Simulation summary

| Crystal | Space group | System | Theory | Result |
|---|---|---|---|---|
| lanthanum lutetium oxide LaLuO₃ | R-3c | - | SCAN | hole mass (harmonic mean over directions) 0.946 m_e |
| Nb₂MoCu intermetallic | P4/mmm | - | PBEsol | bulk modulus 202 GPa |
| FeSi | Pm-3m | +1.5% biaxial strain in the (111) plane, other dimensions held | r2SCAN+rVV10 | energy relative to the unstrained cell 8.158 meV/atom; mean in-plane stress, positive in tension 8.391 GPa |
| Tl2LiAgBr2Cl2 | Pmm2 | on the lattice of Cs2LiAgBr2Cl2 | HSE06 | calculated smallest direct gap 3.835 eV; median energy of the optical transitions 7.202 eV |
| strontium palladium iron antimonide SrPdFeSb₂ | F222 | - | PBEsol | density 7.281 g/cm³; mean distance to the nearest neighbour 2.775 Å; lattice constant a 6.332 Å; lattice constant b 6.335 Å; lattice constant c 11.22 Å; mean distance from the Sb site to its 4 nearest neighbours 2.594 Å |
| ScGeTe4 | Cmc21 | at 3 GPa | r2SCAN+rVV10 | longest distance from Sc to its first shell of neighbours 3.051 Å; change in volume -8.310 % |
| CuGa₂AsSe₂ | I-4m2 | - | r2SCAN | volume 22.2 Å³ per atom |
| ordered WS₀.₇₅Se₁.₂₅ | Pm | (001) plane strained biaxially by +1.6% | r2SCAN+D3(BJ) | electron effective mass 0.45 electron masses |